HSE predicts that a Rh_Hf center in melt-quenched amorphous O₀.₆₆₆₇Hf₀.₃₃₃₃ (mean across sites) (remark: this method missed its lab check; a learned potential made the glass) has a vertical transition level (-2 → -3) relative to the valence band maximum of 5.27 eV, a vertical charge transition level below the CBM, charge -2 to -3 of 0.38 eV, a vertical transition level (-3 → -2) relative to the valence band maximum of 2.73 eV and a vertical charge transition level below the CBM, charge -3 to -2 of 2.93 eV.

HSE predicts that an Os_Si center in melt-quenched amorphous Si–N (42.9 at.% Si and 57.1 at.% N) (mean across sites) (remark: this method missed its lab check in oxides; a learned potential made the glass) has a vertical transition level (0 → -1) relative to the valence band maximum of 3.19 eV, a vertical charge transition level below the CBM, charge 0 to -1 of 1.02 eV, a vertical transition level (-1 → 0) relative to the valence band maximum of 1.38 eV, a vertical charge transition level below the CBM, charge -1 to 0 of 2.83 eV, a vertical transition level (-2 → -1) relative to the valence band maximum of 2.04 eV and a vertical charge transition level below the CBM, charge -2 to -1 of 2.17 eV.

HSE gives a Coᵢ center in melt-quenched amorphous O₀.₇₁₄₃Ta₀.₂₈₅₇ (mean across sites) (remark: this method missed its lab check; a learned potential made the glass; only 3 of 6 sites gave a value) a vertical transition level (0 → +1) relative to the valence band maximum of 3.63 eV and a vertical charge transition level below the CBM, charge 0 to +1 of 1.23 eV.

HSE gives a Pd_Ti center in melt-quenched amorphous O₀.₆₆₆₇Ti₀.₃₃₃₃ (mean across sites) (remark: this method missed its lab check; a learned potential made the glass) a vertical transition level (-1 → 0) relative to the valence band maximum of 0.77 eV and a vertical charge transition level below the CBM, charge -1 to 0 of 3.47 eV.

HSE predicts that Cu on Si's site in amorphous SiO2 (mean over sites) (remark: this method missed its lab check; a learned potential made the glass; HSE06 spreads holes too much in silica) has a vertical transition level (0 → -1) relative to the valence band maximum of 4.43 eV, a vertical charge transition level below the CBM, charge 0 to -1 of 3.04 eV, a vertical transition level (-1 → 0) relative to the valence band maximum of 1.19 eV, a vertical charge transition level below the CBM, charge -1 to 0 of 6.30 eV, a vertical transition level (-1 → -2) relative to the valence band maximum of 5.94 eV and a vertical charge transition level below the CBM, charge -1 to -2 of 1.55 eV.